crystal	space group	theory	energy relative to the β-tin structure [meV/atom]
α-Sn	Fd-3m	PBE+D3(BJ)	57.52